Calculations on an O atom (bonded to 1 In, 1 Ga and 2 Zn; 2.87 Å from the defect) at interstitial H (charge -1; as H on metal; nearest metals In at 1.8 Å, In at 2.0 Å, Ga at 2.7 Å, Zn at 2.7 Å and Zn at 3.0 Å) in InGaZnO4 in the amorphous phase with LAK on r2SCAN geometries (remark: such values missed their lab check; a learned potential made the glass; usually not the lowest form at this charge; includes a lasting rearrangement of the glass) yield a ¹⁷O NMR quadrupolar coupling parameter C_Q of 2.72 MHz.